First-principles data

[GFN1-xTB (tight binding)] molybdenum trisulfide (Imma), +2% isotropic strain within the (001) plane (remark: without LO-TO splitting): top zone-centre optical mode = 407 cm^-1